| Crystal | Symmetry | System | Functional | Remark | Result |
|---|---|---|---|---|---|
| cubic ordered Mg0.125Zn0.875Se | F-43m | Ag(Zn) center, ordered alloy, Wyckoff position 4b, coordinated by 4 Se at an average distance of 2.47 Å | DFT-HSE06 | a further charge may be stable | highest thermodynamically stable charge state 0.00 e; lower end of the stable charge-state range -1 e |
| cubic ordered Mg0.25Zn0.75Se | P-43m | Mo(Mg) center, ordered alloy | DFT-HSE06 | - | highest thermodynamically stable charge state 2 e |
| luzonite Ga0.75Al0.25As | P-43m | I(As) center, ordered alloy | DD-RSH-CAM | a further charge may be stable | highest thermodynamically stable charge state 2 e; lower end of the stable charge-state range 0.00 e |
| GaAl7N8 | Cm | B on Ga's site, an ordered alloy | DFT-HSE06 | - | highest thermodynamically stable charge state 1 e; lower end of the stable charge-state range 0.00 e |
| MgZnSe2 | P-4m2 | K on Zn's site, an ordered alloy | DFT-HSE06 | a lower state may be missing; a further charge may be stable; not checked against measurements | highest thermodynamically stable charge state 1 e; lower end of the stable charge-state range -1 e |
| zircon (ZrSiO4) | - | Cu(Zr) center | DFT-HSE06 | this method missed its lab check | highest thermodynamically stable charge state 1 e; lower end of the stable charge-state range -3 e |
| cubic ordered In0.25Al0.75P | P-43m | W(In) center, ordered alloy | DD-RSH-CAM | a charge may not be stable | highest thermodynamically stable charge state 2 e |
| Zn4SeS3 | P-43m | interstitial Cu, an ordered alloy | DFT-HSE06 | a lower state may be missing; this method missed its lab check | highest thermodynamically stable charge state 1 e; lower end of the stable charge-state range 0.00 e |
| Al2SbAs | P-4m2 | I on Sb's site, an ordered alloy | r²SCAN+rVV10 with HSE06 band edges | a further charge may be stable | highest thermodynamically stable charge state 2 e; lower end of the stable charge-state range 0.00 e |
| greenockite (CdS) | - | Sc(Cd) center | DFT-HSE06 | this method missed its lab check | highest thermodynamically stable charge state 1 e; lower end of the stable charge-state range 0.00 e |
| cubic ordered Ga0.25Al0.75P | P-43m | Co(i) center, ordered alloy | DD-RSH-CAM | a lower state may be missing; a further charge may be stable; this method missed its lab check | highest thermodynamically stable charge state 2 e; lower end of the stable charge-state range 0.00 e |
| 3R-MoS2 | - | Rh(Mo) center | DD-RSH-CAM | - | highest thermodynamically stable charge state 1 e |
| triclinic ordered GeSe0.25S0.75 | P-1 | Li(i) center, ordered alloy | DFT-HSE06 | a lower state may be missing; this method missed its lab check | highest thermodynamically stable charge state 1 e; lower end of the stable charge-state range 0.00 e |
| ordered Hf0.5Zr0.5O2 | P-1 | Fe(Hf) center, ordered alloy | DFT-HSE06 | the carriers may be the host's own; a charge may not be stable; this method missed its lab check | highest thermodynamically stable charge state 3 e |
| Pb2ZrTiO6 | R3m | Re on Zr's site | DD-RSH-CAM | a further charge may be stable | highest thermodynamically stable charge state 3 e; lower end of the stable charge-state range -2 e |
| monoclinic YAl3N4 | Cm | Se(N) center, ordered compound, not a random alloy, Wyckoff site 2a, 4 × Al at d_avg = 2.02 Å | DD-RSH-CAM | this method missed its lab check | highest thermodynamically stable charge state 1 e; lower end of the stable charge-state range 0.00 e |